Computed values

formula  space group  case  method  remark  electronic density of states near the Fermi level (within about 0.2 eV) [states/eV per atom]
TiC (0001)  P63/mmc, No. 194  12.9 Å thick film  PBE  doubtful  0.109